Computed values

- the reaction Ru(PhEt)(chd)* → Ru(PhEt)* + chd* on Ru(0001) precovered with 1.3 PhEt per nm², 1.59 nm² cell, PhEt: ethylbenzene, chd: 1,3-cyclohexadiene: r²SCAN+rVV10//rev-vdW-DF2 (remark: the same calculation in rev-vdW-DF2 missed its lab check on clean surfaces' barriers; the path may rise further; only an estimate, as no saddle converged) ETS − EIS, with the adsorbed reactant as initial state 0.90 eV
- AlF* dissociation to Al* and F* on the Mo(111) surface: r²SCAN+rVV10//rev-vdW-DF2 (remark: the same calculation in rev-vdW-DF2 missed its lab check) ETS − EIS, with the adsorbed reactant as initial state 0.46 eV, transition-state energy referenced to the vapour-phase reactant -3.27 eV